Computed values

The N-O pair (N<sub>i</sub>–O<sub>i</sub>) in Si (silicon) (charge -1, atom: N with 3 Si at 1.72 to 1.76 Å, part of the defect) was studied in PBEsol ΔSCF on r2SCAN geometries (remark: such values missed their lab check; one k-point can split like atoms by about 0.3 eV), where its N 1s core-level shift with respect to N_Si in the -1 charge state equals -0.36 eV. Within r2SCAN+rVV10, an unsupported w-ZnO(0001) film (P6_3mc, 2 cation layers) (2×2 cell, with 2 × (OH⁻ added on the positive face and H⁺ added on the negative face) per 36 Å² cell) (remark: not checked against measurements) is found to have a Δd_1,2/d<sub>bulk</sub> (cation layers counted from the positive-polarization face) of 0.7 %. An O atom (bonded to 4 In; 3.00 Å from the defect) at interstitial H (charge +1; as a hydroxyl; nearest metals In at 2.4 Å, In at 2.4 Å, In at 2.8 Å, In at 2.9 Å and In at 3.3 Å) in amorphous In<sub>2</sub>O<sub>3</sub> was studied in LAK on r2SCAN geometries (remark: such values missed their lab check; a learned potential made the glass), where its nuclear quadrupole coupling constant C_Q of ¹⁷O equals 2.66 MHz. Within r2SCAN+rVV10//rev-vdW-DF2, the reaction CH3O* → CH3* + O* on Al/Rh-terminated RhAl(110) (remark: not checked against measurements) is found to have a ΔE<sub>rxn</sub> (species adsorbed separately) of -0.45 eV. H at an interstitial site (H<sub>i</sub>) in hafnon (hafnium orthosilicate) (charge -1, atom: Hf with 8 O at 2.11 to 2.28 Å, 4.1 Å from the defect) was studied in PBEsol ΔSCF on r2SCAN geometries (remark: such values missed their lab check, which had only other elements; the frozen core may make Hf's shifts 10 to 20% too large), where its Hf 4f core-level shift (CLS) referenced to the ideal bulk crystal equals -0.53 eV. Within transition-state theory on r2SCAN-D4//PBE0-D3(BJ), the gas-phase reaction Rh(acac)3 + HF → RhF(acac)2 + Hacac (acac: acetylacetonato) (remark: not checked against measurements; the saddle lies below the separated products; the barrier from the reactants' complex may be much higher) is found to have a log10 of the effective first-order rate constant in s⁻¹ for 100 Pa of coreactant at 200 °C of -6.5, a log10 of the effective first-order rate constant in s⁻¹ for 100 Pa of coreactant at 300 °C of -4.7 and a log10 of the effective first-order rate constant in s⁻¹ for 100 Pa of coreactant at 400 °C of -3.5. Within r2SCAN, one H atom captured by the Ti monovacancy in Ti<sub>2</sub>N (dititanium nitride) (No. 136) (H next to 3 Ti and 1 N) (remark: not checked against measurements) is found to have a vacancy trapping energy of interstitial hydrogen neglecting zero-point energy (positive when trapping is favorable) of 0.38 eV and a ZPE-corrected binding energy of interstitial hydrogen to the vacancy (positive for attraction) of 0.40 eV. Within ωB97X-D3(BJ), gaseous CO⁺ (doublet, cation of: carbon monoxide) is found to have a q<sub>Hirshfeld</sub>(C) of 0.80 e, a q<sub>Hirshfeld</sub>(O) of 0.20 e, a Hirshfeld spin population on the C atom of 0.99 and a Hirshfeld spin population on the O atom of 0.01.